Calculated properties

The band of the Mo-O stretch of O bonded to Mo and Ti (one mode per cell) at the reacting site before the step MoO2Cl* → MoO2* + Cl* (earlier: MoO2Cl2 dissociates at its bond to Cl) on bare anatase TiO2(101) (1.2 nm² cell) was studied in r2SCAN+rVV10 (remark: such values missed their lab check in r2SCAN+rVV10), where its harmonic vibrational frequency equals 883 cm⁻¹.

Within GGA-PBEsol, the band of the O-H stretch of OH bonded to Si (2 modes per cell) at the reacting site before the step O-H* + Hf(NMe2)4 → O-Hf(NMe2)3* + HNMe2 on Si0.5Ge0.5(100) dimer row with OH on Si and H on Ge in every dimer, alternating side to side (1.2 nm² cell) (remark: not checked against measurements; one random arrangement of the alloy) is found to have an infrared band strength per cell for out-of-plane polarisation of 31 km/mol.

Within r2SCAN ΔSCF on r2SCAN+rVV10 geometries, a C atom (in C12H14Hf; bonded to 3 H and C; one of 2 alike) of the adsorbed product of the step O-Hf(MeCp)2(OMe)* + H → O-Hf(MeCp)2* + MeOH (earlier: Hf(MeCp)2Me(OMe) binds at O-H and loses Me as CH4) on α-cristobalite SiO2(101) with 4.9 single silanols per nm² (coverage 0.61 per nm²) (remark: not checked against measurements; the product may have lower forms) is found to have a core-level C 1s binding-energy shift (relative to C bonded to 3 H and C in gaseous Hf(MeCp)2Me(OMe)) of -0.30 eV and an initial-state part of the C 1s shift (relative to C bonded to 3 H and C in gaseous Hf(MeCp)2Me(OMe)) of 0.35 eV.

An O atom (bonded to 1 In, 1 Ga and 1 Zn; 3.34 Å from the defect) at interstitial H (charge -1; as a hydroxyl; nearest metals Zn at 2.4 Å, Zn at 2.4 Å, Ga at 2.6 Å, In at 2.7 Å and Ga at 3.0 Å) in amorphous In-Ga-Zn oxide (In:Ga:Zn = 1:3:6) was studied in LAK on r2SCAN geometries (remark: such values missed their lab check; a learned potential made the glass; metals trap two of the electrons, and in HSE06 such forms are almost never as stable as charge +1; includes a lasting rearrangement of the glass), where its ¹⁷O C_Q equals 4.15 MHz.

H3PO4-assisted hydrolysis of the Si–N bond in the silicon nitride cluster model Si(OH)3-NHSiF3 in aqueous solution (3 further explicit waters, etchant at 1 mol/L, associative path) was studied in r2SCAN-D4/SMD//B3LYP-D4 (remark: this method missed its lab check), where its ΔG of the reactant complex vs. separated reactants (25 °C) equals 7.8 kJ mol⁻¹, its ΔG‡(TS1) vs. separated reactants (Si–O formation + H transfer, 25 °C) equals 64.4 kJ mol⁻¹, its relative free energy ΔG of the adduct IM1 at 25 °C (separated reactants taken as zero) equals 49.5 kJ mol⁻¹, its Gibbs free energy change from the separated reactants to the second intermediate, an adduct, at 25 °C equals 39.4 kJ mol⁻¹ and its ΔG_PC relative to isolated reactants (T = 25 °C) equals -13.2 kJ mol⁻¹.

Within rev-vdW-DF2, AlH(acac) adsorbed on Al-terminated NiAl(100) (acac: acetylacetonate) (remark: this method missed its lab check) is found to have a formation energy taking Al(s), CH4(g), H2O(g) and H2(g) as the reference states of 1.09 eV.

Within rev-vdW-DF2 on r2SCAN+rVV10 geometries, one Ar atom in amorphous phase of CaMgSi2O6 (at one cell's lowest site, centred 2.65 Å from the nearest atom of the undisturbed glass, closest contact Ar to Ca 2.78 Å) (remark: not checked against measurements; a learned potential made the glass) is found to have a solution energy (relative to the free gas, negative if bound) of 0.78 eV.

An O atom (bonded to 4 Zn; 3.76 Å from the defect) at interstitial H (charge +1; as a hydroxyl; nearest metals Zn at 2.3 Å, Zn at 2.4 Å, In at 2.5 Å, In at 2.7 Å and Zn at 2.9 Å) in amorphous In-Zn oxide (In:Zn = 1:5) was studied in LAK on r2SCAN geometries (remark: such values missed their lab check; a learned potential made the glass), where its ¹⁷O C_Q equals -1.82 MHz.

Within HSE06 ΔSCF on r2SCAN geometries, the P_Si-B_Si complex in zircon-type HfSiO4 (charge 0, atom: O with 1 P at 1.54 Å and 2 Hf at 2.22 to 2.32 Å, 1.5 Å from the defect) (remark: such values missed their lab check) is found to have an E_B(O 1s) − E_B(O 1s, perfect crystal) of 1.20 eV.

Within PBEsol ΔSCF on HSE06 geometries, an O atom (bonded to 1 Si at 1.61 Å and 1 Zr at 1.94 Å with an angle of 136°; 2.8 Å from the defect's centre; 0.4 Å into the amorphous SiO2 from the interface) at an O vacancy (charge 0; 0.3 Å into the amorphous Hf0.5Zr0.5O2 from the interface) in a stack of amorphous SiO2 capped with amorphous Hf0.5Zr0.5O2 (remark: atoms' shifts narrowly missed their lab check; one small model of the interface) is found to have an O 1s chemical shift relative to the same atom in the absence of the defect of -0.12 eV, a contribution of initial-state effects to the oxygen 1s XPS shift compared with the same atom without the defect of 0.05 eV and an O 1s chemical shift due to final-state effects, relative to the same atom in the defect-free system of -0.17 eV.

Within harmonic transition-state theory on r2SCAN+rVV10//rev-vdW-DF2, the reaction Al(C2H5)3* + RuCl2(CO)3* → Al(C2H5)3Cl* + RuCl(CO)3* on Al/Ru-terminated RuAl(110) (remark: the same calculation in rev-vdW-DF2 missed its lab check on barriers; the barrier may be too low, as DFT didn't follow the whole path; the slab's lower magnetic state isn't used) is found to have a log10 of the forward rate constant in s⁻¹ at 200 °C, per site at unit coverages of -0.7, a log10 of the forward rate constant in s⁻¹ at 300 °C, per site at unit coverages of 1.7 and a log10 of the forward rate constant in s⁻¹ at 400 °C, per site at unit coverages of 3.3.

Within r2SCAN with HSE06 band edges, the Ti_Zn defect in cubic ordered Mg0.125Zn0.875Se (No. 216) (an ordered alloy, on the 4b site with 4 Se neighbours at a mean 2.47 Å) (remark: less sure for a partly filled d or f shell; the host's gap may be too narrow; this method missed its lab check) is found to have a trap level E_t − E_v (+1/+2) of 0.71 eV, a trap depth E_c − E_t (+1/+2) of 1.79 eV, a trap level E_t − E_v (0/+1) of 1.53 eV and a trap depth E_c − E_t (0/+1) of 0.97 eV.